When Rb₂ZnO₂ (Cmcm, No. 63) (gap: HSE06, wavelength: 589, thickness: 500) is calculated with r²SCAN with independent particles and HSE06's gap, at 589 nm, the refractive index at 589 nm, if that lies below the direct gap is 1.85 and the birefringence at 589 nm, if that lies below the direct gap is 0.182.

We ran r²SCAN with independent particles and G0W0's gap, at 589 nm on Ca₃AsCl₃ (Pm-3m, No. 221) (gap: G0W0, wavelength: 589, thickness: 500) and found that its refractive index at 589 nm, if that lies below the direct gap is 1.97 and its birefringence at 589 nm, if that lies below the direct gap is 0.000.

We ran r²SCAN with independent particles and HSE06's gap, at 589 nm on Ba2NiO3 (Immm) (gap: HSE06, wavelength: 589, thickness: 500) and found that its refractive index at 589 nm, if that lies below the direct gap is 2.17 and its birefringence at 589 nm, if that lies below the direct gap is 0.111.

We ran r²SCAN with independent particles and HSE06's gap, at 589 nm on K₂NbO₃(OH) (Cm, No. 8) (gap: HSE06, wavelength: 589, thickness: 500) and found that its refractive index at 589 nm, if that lies below the direct gap is 1.94 and its birefringence at 589 nm, if that lies below the direct gap is 0.081.

We ran r²SCAN with independent particles and HSE06's gap, at 589 nm on InSn₂SbO₈ (C2/m, No. 12) (gap: HSE06, wavelength: 589, thickness: 500) and found that its refractive index at 589 nm, if that lies below the direct gap is 1.99 and its birefringence at 589 nm, if that lies below the direct gap is 0.071.

When RbSbS₂ (C2/c, No. 15) (gap: HSE06, wavelength: 589, thickness: 500) is calculated with r²SCAN with independent particles and HSE06's gap, at 589 nm, the refractive index at 589 nm, if that lies below the direct gap is 2.45 and the birefringence at 589 nm, if that lies below the direct gap is 0.766.

We ran r²SCAN+rVV10 with independent particles and G0W0's gap, at 589 nm on TeBr₂Cl₂ (P2/c, No. 13) (gap: G0W0, wavelength: 589, thickness: 500) and found that its refractive index at 589 nm, if that lies below the direct gap is 2.31 and its birefringence at 589 nm, if that lies below the direct gap is 0.303.

When AlHS2 (Cc) (gap: HSE06, wavelength: 589, thickness: 500) is calculated with r²SCAN with independent particles and HSE06's gap, at 589 nm, the refractive index at 589 nm, if that lies below the direct gap is 2.08 and the birefringence at 589 nm, if that lies below the direct gap is 0.129.

When KBr₂F (Pmc2₁, No. 26) (gap: HSE06, wavelength: 589, thickness: 500) is calculated with r²SCAN with independent particles and HSE06's gap, at 589 nm, the refractive index at 589 nm, if that lies below the direct gap is 1.85 and the birefringence at 589 nm, if that lies below the direct gap is 0.476.

We ran r²SCAN+rVV10 with independent particles and HSE06's gap, at 589 nm on NbI2Cl3 (P21) (gap: HSE06, wavelength: 589, thickness: 500) and found that its refractive index at 589 nm, if that lies below the direct gap is 2.57 and its birefringence at 589 nm, if that lies below the direct gap is 0.413.

When Li2Ge3ON4 (Cm) (gap: HSE06, wavelength: 589, thickness: 500) is calculated with r²SCAN with independent particles and HSE06's gap, at 589 nm, the refractive index at 589 nm, if that lies below the direct gap is 2.11 and the birefringence at 589 nm, if that lies below the direct gap is 0.037.

We ran r²SCAN with independent particles and HSE06's gap, at 589 nm on CsTaF₆ (R-3, No. 148) (gap: HSE06, wavelength: 589, thickness: 500) and found that its refractive index at 589 nm, if that lies below the direct gap is 1.50 and its birefringence at 589 nm, if that lies below the direct gap is 0.012.

When RbBe2F5 (C2) (gap: HSE06, wavelength: 589, thickness: 500) is calculated with r²SCAN with independent particles and HSE06's gap, at 589 nm, the refractive index at 589 nm, if that lies below the direct gap is 1.34 and the birefringence at 589 nm, if that lies below the direct gap is 0.005.